At the DFT (r2SCAN) level, the (11-20) NiPt2Co surface (R-3m) (slab thickness = 12.0 Å) shows a WF of 4.77 eV.

At the DFT (r2SCAN) level, a (100) film of CaPdNiP2 (about 8 Å thick, with La for the outermost Ca) shows a WF of 3.51 eV.